Ga4NP2Sb [P3m1]; GGA-PBEsol; density of states within about 0.2 eV of the Fermi energy: 0.141 states/eV per atom
Ta2W9Mo [P-3m1], (10-10) surface, 3.9 Å film; r²SCAN; density of states within about 0.2 eV of the Fermi energy: 0.755 states/eV per atom
monoclinic W<sub>5</sub>Ag<sub>2</sub>(110) [C2/m, No. 12], 13.1 Å thick film; GGA-PBEsol; density of states within about 0.2 eV of the Fermi energy: 0.643 states/eV per atom
rhombohedral V<sub>2</sub>WMo<sub>2</sub>(10-11) [R-3m, No. 166], 7.2 Å thick film; HSE; density of states within about 0.2 eV of the Fermi energy: 0.676 states/eV per atom
tetragonal Ni<sub>6</sub>SnTe<sub>2</sub>(100) [I4mm, No. 107], 7.5 Å thick film; mBEEF; density of states within about 0.2 eV of the Fermi energy: 0.776 states/eV per atom
tetragonal SrLa<sub>4</sub>Se<sub>5</sub> [I4/mmm, No. 139]; r2SCAN+rVV10+SOC; density of states within about 0.2 eV of the Fermi energy: 0.521 states/eV per atom
tetragonal Ti<sub>5</sub>WZn<sub>2</sub>(100) [I4/mmm, No. 139], 4.5 Å thick film; BEEF-vdW; density of states within about 0.2 eV of the Fermi energy: 1.519 states/eV per atom
WPt4Cu3 [I4/mmm], (100) surface, 5.8 Å film; DFT-LDA; density of states within about 0.2 eV of the Fermi energy: 0.791 states/eV per atom